At the MACE-MPA-0 (machine-learned potential) level, YAuH2O4 in Pm (remark: doubtful: the cell and its end members may not have kept one structure) shows an YHO2–AuHO2 mixing energy (Pmn21 endmembers as reference) of 82.25 meV/atom.